Computed values

Calculations on an In atom (bonded to 5 O; 2.83 Å from the defect) at an O vacancy (charge +2; the missing O was bonded to 3 In; nearest metals In at 2.1 Å, In at 2.2 Å, In at 2.4 Å, In at 2.8 Å and In at 3.3 Å) in glassy In<sub>2</sub>O<sub>3</sub> with r2SCAN meta-GGA (remark: such values missed their lab check, which had only other elements; a learned potential made the glass) yield a quadrupole coupling C_Q of ¹¹⁵In of -164 MHz and a field-gradient asymmetry η of 0.51.